Q: What does DFT (PBEsol) give for orthorhombic O4SiSn [No. 44]?
A: The ρ is 2.776 g/cm³, the mean nearest-neighbour distance is 1.696 angstrom, the a is 5.725 angstrom, the lattice parameter b is 9.063 angstrom and the mean bond length between the Sn site and its 4 nearest neighbours is 1.928 angstrom.

Task: estimate the DFT (PBE) result for monoclinic Ge3N8Sn3 [No. 6] (-1% [001] uniaxial strain).
Answer: energy relative to the unstrained structure 0.552 meV atom⁻¹ and applied uniaxial stress (σ > 0 for tension) -0.947 GPa

Task: estimate the PET-MAD-S 1.6 (machine-learned potential) result for rhombohedral C4GeSi5 [No. 160] (remark: without LO-TO splitting).
Answer: highest Γ-point phonon frequency 884 cm-1

Task: estimate the r2SCAN meta-GGA result for monoclinic CrCu3Mn2O6 [No. 12].
Answer: maximum local spin moment 3.850 μB

Q: What does DFT-LDA give for trigonal C2SiV [No. 156]?
A: The near-Fermi-level density of states (DOS, window half-width ≈ 0.2 eV) is 0.455 states/eV per atom.

Task: estimate the SevenNet-l3i5 (machine-learned potential) result for orthorhombic K2S5Si3Sr8 [No. 42] (1.5 GPa).
Answer: V/N 28.2 Å^3/atom

Q: What does DFT (PBE) give for a 2D sheet of iron(II) bromide (lattice parameters set to CuBr2 values) (remark: without LO-TO splitting)?
A: The highest Γ-point phonon frequency is 258 cm-1.

Task: estimate the MACE-MPA-0 (machine-learned potential) result for monoclinic FeH2InO4 [No. 6] (remark: not the ground state).
Answer: GH 66.71 GPa, Hill-averaged Young's modulus 168.9 GPa, isotropic Poisson ratio (VRH) 0.266, isotropic aggregate VP 6.387 km s⁻¹, S-wave velocity of the polycrystalline material 3.606 km s⁻¹ and Debye temperature from elastic wave velocities 562.3 K

Q: What does DFT (PBE) give for Mg2Pb2TeSe3 [R3m]?
A: The conduction-band effective mass is 0.52 m0.

Q: What does DFT (PBE) give for Cs4MnNi3F12 [R-3m]?
A: The net magnetic moment μ is 0.55 μ_B/atom.

Task: estimate the r2SCAN meta-GGA result for BaCaPd4Bi4 [I4/mmm].
Answer: formation energy -0.48 eV/atom

Task: estimate the DFT (PBE) result for fcc titanium (+1.6% [110] uniaxial strain).
Answer: near-Fermi-level density of states (DOS, window half-width ≈ 0.2 eV) 1.748 states/eV per atom, avg. Fermi velocity vF 3.338 10⁵ m/s, energy relative to the unstrained structure 1.259 meV atom⁻¹ and applied uniaxial stress (σ > 0 for tension) 1.721 GPa